Simulation summary

ThCdNAs (space group R-3m, no. 166), P at the N position, 1 of 8 replaced by PET-OMat-S+D3(BJ) (machine-learned potential) → substitutional energy 2.21 eV
BiTeS (space group C2/m, no. 12), (010) face, 6.4 Å thick by DFT-PBEsol → specific surface energy 0.47 J m⁻²
MnNiCu<sub>2</sub> (space group I4/mmm, no. 139), (100) face, 5.3 Å thick by HSE12s → calculated energy gap 0.00 eV
SrTeF6 (space group C2/m) by DFT-PBEsol → incompressibility 15 GPa
TaW2Mo5 (space group P42/mmc) by MACE-MPA-0 (machine-learned potential) → volume 16.1 A^3/atom
Zr<sub>2</sub>RuPd (space group P4/mmm, no. 123), neutral Zr-on-Pd antisite defect, 32-site supercell by DFT-r2SCAN → density of states within about 0.4 eV of the Fermi energy 0.819 states/eV per atom
HfNi<sub>6</sub>Ge<sub>6</sub> (space group P6/mmm, no. 191), (10-11) face, 11.4 Å thick by DFT-HSE06 → calculated energy gap 0.00 eV
TaSi<sub>7</sub>C<sub>8</sub> (space group Cm, no. 8), neutral Ta-on-Si antisite defect (site 7 of 7), 32-site supercell by vdW-DF-cx → density of states within about 0.4 eV of the Fermi energy 0.239 states/eV per atom
Fe<sub>2</sub>CoNi<sub>3</sub> (space group P-3m1, no. 164) by DFT-r2SCAN → density of states within about 0.2 eV of the Fermi energy 0.886 states/eV per atom, spin polarization near the Fermi level -69.66 %, largest local magnetic moment (spin contribution) 2.773 μB
CoAg3Zn4 (space group P4/mmm) by DFT-PBEsol → volume 14.2 A^3/atom
Ca2Mg2Cu, (11-20) film, about 8 Å thick (on the ordered crystal's own axes), with Li for the outermost Ca by AM05 (remark: doubtful) → density of states within about 0.2 eV of the Fermi energy 0.467 states/eV per atom
TaAu<sub>5</sub> (space group C2/m, no. 12), (100) face, 11.9 Å thick by r²SCAN+SOC (remark: doubtful: it includes the strain energy of another functional's geometry) → specific surface energy 1.04 J m⁻²
GeSbTe (space group Pnna, no. 52), atomically thin sheet, 2 layers thick by r²SCAN+D3(BJ) → mean nearest-neighbour (NN) spacing 2.606 Å, distance between the outermost atomic planes 10.01 Å, avg. interlayer spacing 6.376 Å
marcasite-type RuN<sub>2</sub>, W at the Ru position, 1 of 8 replaced by DFT-HSE06 → density of states within about 0.4 eV of the Fermi energy 0.199 states/eV per atom
Ba<sub>4</sub>Sr<sub>2</sub>Ca<sub>3</sub> (space group C2/m, no. 12) by PET-OMat-S (machine-learned potential) → lowest zone-center optical phonon frequency (negative if imaginary) 33.02 cm^-1
ScRh<sub>6</sub>Ga<sub>5</sub> (space group Cmmm, no. 65) by r²SCAN+SOC → density of states within about 0.4 eV of the Fermi energy 0.342 states/eV per atom
SrBi<sub>2</sub>ZrO<sub>6</sub> (space group R3, no. 146) by DFT-HSE06 → volume 16.1 A^3/atom
Ti4MnIr, (110) film, about 8 Å thick, with Cu for the outermost Ir by HISS → electron work function 4.21 eV
Sn5Ge5Si2 (space group P3m1), C substituting for Ge (site 1 of 5), 1 in 15 by DFT-PBEsol → substitutional energy 2.03 eV
MnPtSe<sub>4</sub> (space group C2/m, no. 12) by PBEsol+DMFT (remark: not the ground state) → largest long-lived d-shell local moment in the paramagnetic state 3.530 μB, largest unscreened (instantaneous) d-shell local moment 3.727 μB
EuPtGe (space group P213) by DFT-PBEsol → E<sub>f</sub> -0.94 eV per atom
Rh<sub>4</sub>Ni<sub>5</sub>, (100) surface slab, film thickness ~8 Å, {110}-oriented with respect to the parent cubic axes by DFT-PBEsol → net magnetization 0.61 Bohr magnetons per atom
ZrTa3Al2C2 (space group P3m1) by r²SCAN+SOC → density of states within about 0.4 eV of the Fermi energy 0.304 states/eV per atom
NbW<sub>2</sub>MoS<sub>8</sub> (space group P1, no. 1), Cr at the W position (site 1 of 2), 1 of 6 replaced by r²SCAN+D3(BJ) → density of states within about 0.4 eV of the Fermi energy 0.290 states/eV per atom